Calculations on CH3CH2OH* dissociation to CH2CH2OH* + H* on CH2CHCHCH2/Mo(110) with 1.8 CH2CHCHCH2 species/nm² (1.12 nm² cell) with harmonic transition-state theory on RPBE//rev-vdW-DF2 (remark: the layer has a lower arrangement that the search missed; any barrier to entering the layer is left out) yield a log10 of the reactive sticking coefficient at 300 °C, neglecting site blocking by the layer of -13.1.
Calculations on the reaction IrCp(CO)2* → Ir(cyclo[CCHCHCHCH])(CO)2* + H* on Ir(100) with harmonic transition-state theory on RPBE//rev-vdW-DF2 (remark: it probably has a faster way to split) yield a log10 of the probability of reaction per surface impingement from the gas at 300 °C of 0.0.
Calculations on the reaction Ru(C2H5)Cp(CO)2* → RuCp(CO)2* + C2H5* on Ru(10-15) precovered with 8.9 O per nm² (1.69 nm² cell) with harmonic transition-state theory on r2SCAN+rVV10//rev-vdW-DF2 (remark: the same calculation in rev-vdW-DF2 missed its lab check on clean surfaces' barriers; the layer has a lower arrangement that the search missed; the program warned about an electronic state; the layer rearranges into a higher form than its reference, and a lower one may exist; the search may have missed a lower arrangement of the layer; may be too fast, as any rise to the separated fragments isn't counted) yield a log10 of the reactive sticking coefficient at 300 °C, neglecting site blocking by the layer of 0.0.